Simulation summary

Mn2 P2 S7 (C2), at 600 K by r²SCAN => 100 × F_cubic/F_harmonic at classical thermal displacements 24, percentage share of four-phonon interactions in the scattering of heat-conducting phonons 26, percentage of lattice thermal conductivity from wave-like tunnelling 19
Ba1 Nb1 O6 V1 (P3) by r²SCAN => Fröhlich electron-phonon coupling parameter for holes 4.26, hole polaron binding energy 264 meV, polaron-renormalised hole mass 5.6 m0, mean LO phonon frequency ωLO 59 meV
ordered Cd₀.₂₅Zn₀.₇₅S (P4̄3m) by r²SCAN => electron–LO-phonon coupling constant αe 0.553, e⁻ polaron binding energy 22 meV, polaron mass for electrons 0.21 m0, Fröhlich electron-phonon coupling parameter for holes 1.18, hole polaron binding energy 48 meV, polaron-renormalised hole mass 1.2 m0
O4 Ti1 V1 (Cmmm) by r²SCAN+U (remark: has imaginary modes) => lowest phonon frequency ω_min (imaginary shown as negative) -188 1/cm, highest phonon frequency ω_max 820 1/cm